| Compound | Case | Theory | Remark | Distance between the attacked and leaving C atoms [Å] | C(attacked)–Br(molecule) distance [Å] | d(Br_molecule–H_transferred) [Å] | Leaving C–transferred H separation [Å] |
|---|---|---|---|---|---|---|---|
| amorphous carbon hydrogenated to 36 at.% H (model composition C₉₆H₅₄) | reaction C-C + HBr → C-Br + H-C of one molecule with one C-C bond, at one 1.58 Å bond picked for a low transition state, with the attacked C bonded to 1 H and 2 C, and the leaving C to 4 C at angles of 91°, 113° and 133° to the bond, with the molecule beside it, before it reacts | r²SCAN+rVV10 | the glass is a bond-switching model | 1.58 | 3.88 | 1.44 | 4.92 |